PET-OMat-S (machine-learned potential) predicts that Bi3Pd2Ru (space group R-3c, #167) has a shear modulus (Hill average) of 31.70 GPa, a Young's modulus (Hill average) of 85.25 GPa, an elastic constant C11 of 126.2 GPa, an elastic constant C12 of 85.58 GPa, an elastic constant C13 of 63.67 GPa and an elastic constant C33 of 145.5 GPa.

MACE-MPA-0 (machine-learned potential) predicts that ordered Hf0.5Zr1.5NbN3 (space group P-6m2, #187) has a shear modulus (Hill average) of 160.8 GPa, a Young's modulus (Hill average) of 408.2 GPa, an elastic constant C11 of 521.7 GPa, an elastic constant C12 of 167.1 GPa, an elastic constant C13 of 184.6 GPa and an elastic constant C33 of 544.3 GPa.